Simulation summary

Q: What does DFT-HSE06 give for monoclinic PbMnI₄ [C2/m, #12]?
A: The theoretical least direct gap is 3.24 eV and the theoretical band gap with spin-orbit coupling is 2.54 eV.

Q: What does DFT-HSE06 give for rhombohedral CsCo₂AsBr₈ [R3̄, #148]?
A: The sizes of the largest moments within atomic spheres (Co) is 2.58 μB.

Q: What does DFT-r2SCAN give for cubic MgZn₄Sn [F4̄3m, #216]?
A: The theoretical band gap is 0.00 eV.

Q: What does DFT-r2SCAN give for monoclinic Lu₂Ta₂O₇Cl₂ [C2/m, #12]?
A: The quadrupole coupling size (Ta) is 867 MHz, the highest NQR line (Ta) is 186 MHz, the field gradient Vzz (Cl) is -4.57 ×10²¹ V/m², the field gradient's asymmetry (Cl) is 0.66, the quadrupole coupling size (Cl) is 9.03 MHz and the highest NQR line (Cl) is 4.84 MHz.

Q: What does DFT-r2SCAN give for the 197Au Mössbauer spectrum of YAuPb [F-43m]?
A: The quadrupole splitting (Au) is 0.00 mm/s.

Q: What does r2SCAN+U give for monoclinic LiMo₂O₄ [C2/c, #15]?
A: The energy above hull is 33 meV/atom and the density is 5.24 g/cm³.

Q: What does DFT-HSE06 give for Li3MnTaO6 [C2]?
A: The theoretical band gap is 3.78 eV.

Q: What does DFT-r2SCAN give for hexagonal Co₇B₃ [P6₃mc, #186]?
A: The resistivity times mean free path along worst axis is 21.7 ×10⁻¹⁶ Ω m² and the spin polarisation of current is 67 %.

Task: estimate the DFT-r2SCAN result for triclinic Au₇Ga₅ [P1̄, #2].
Answer: theoretical band gap with spin-orbit coupling 0.00 eV

Task: estimate the DFT-r2SCAN result for Mg14NiZn [Amm2].
Answer: permittivity at 633 nm (ε1) -33 and permittivity at 633 nm (ε2) 18

Task: estimate the DFT-r2SCAN result for Mg3(OH)2F4 [Pnnm].
Answer: energy of formation -2.95 eV/atom

Q: What does r2SCAN+rVV10 give for Tl3UNp2S6 [C2/m]?
A: The hole mass (along b) is 1.3 m_e, the hole mass (along a) is 1.4 m_e and the hole mass (normal to the ab plane) is 15 m_e.

Q: What does r2SCAN with spin–orbit coupling give for triclinic C₂₆H₁₈Cl₂N₂Pd [P1̄, #2]?
A: The valence spin splitting is 0.00 meV, the valence spin splitting coefficient α is 0.00 eV Å, the conduction spin splitting is 0.00 meV and the conduction spin splitting coefficient α is 0.00 eV Å.

Q: What does DFT-r2SCAN give for cubic ZrRhCuGa [F4̄3m, #216]?
A: The states at the Fermi level is 0.64 per eV per atom.

Q: What does DFT-HSE06 give for Cs2PuO2F4 [C2/m]?
A: The theoretical least direct gap is 4.00 eV.

Task: estimate the DFT-r2SCAN result for orthorhombic La₂Pt₃Zn₅ [Ibam, #72].
Answer: unscreened plasma energy of free electrons 2.93 eV, least unscreened plasma energy over polarisations 2.45 eV, lowest plasmon 13.03 eV, plasmonic quality −ε1/ε2 at 633 nm 0.47, sunlight absorbed by an opaque piece 37 % and daylight through a 10 nm film 32 %